Computed values

## h-boron nitride, nitrogen on the boron site next to a vacancy on the boron sublattice, at the measured lattice, charge +1, spin 1, about C2v symmetry, nucleus: B with 3 N at 1.47 to 1.48 Å, 2.46 Å from the atom with the most spin
PBEsol on HSE06 geometries results
isotropic ¹¹B hyperfine coupling constant: -0.29 MHz
axial part b of the boron-11 hyperfine tensor (where A∥ = a + 2b): 2.01 MHz
CQ(¹¹B): 2.84 MHz
local spin population from Voronoi analysis: 0.073 electrons